1. B3P2Sb [#36]: LDA (remark: doubtful: it includes the strain energy of another functional's geometry) formation energy -0.1 eV/atom